{"compound": "Σ7 (321)[-111] symmetric tilt grain boundary in CsCl-type RhAl", "method": "r²SCAN", "radius of the largest interstitial hole, to the nearest nucleus [Å]": 2.08}